In3Al3P2Sb4 (P3m1, No. 156) was studied in HSE06 (remark: without LO-TO splitting), where its top zone-centre optical mode equals 421 cm^-1.